Calculated properties

We ran r2SCAN on Li_i at the C-terminated core of the 90° Shockley partial of a basal-plane dislocation in SiC (P6$_{3}$mc) (4H polytype, Burgers vector 1/3⟨1-100⟩, line along ⟨11-20⟩, glide plane (0001), core structure: glide set, with the single-period reconstruction, one defect per 12.3 Å of line) and found that its distance between Li and its closest neighboring atom at the core, charge +1 is 1.90 Å, its Löwdin atomic charge of Li at the dislocation core (defect charge state +1) is 0.78 e, its lowest-energy site to core center distance (q = +1) is 3.5 Å and its excess Voronoi cell volume in the defect-free core at its preferred segregation site (charge state +1) is 3.0 %.
We ran r2SCAN on Li interstitial at a threading edge dislocation in GaN (P6$_{3}$mc) (Burgers vector 1/3⟨11-20⟩, line along [0001], glide plane (1-100), core structure: 8 ring, one defect per 10.4 Å of line) and found that its shortest interatomic distance from Li in the bulk crystal (charge state +1) is 1.95 Å and its q_Löwdin(Li), bulk, defect charge +1 is 0.83 e.